First-principles data

Q: What does r²SCAN give for Ge1 In7 O8 Rh1 in No. 216 (T = 300 K)?
A: The third- to second-order force ratio F3/F2 in percent at classical thermal displacements is 17, the percent of heat-carrying phonon scattering due to four-phonon processes is 11 and the percentage of κ_lat carried by phonon coherences is 7.

Q: What does r²SCAN give for NiAs-type TiAs in P63/mmc?
A: The minimum Ti–As interatomic distance is 2.60 angstrom.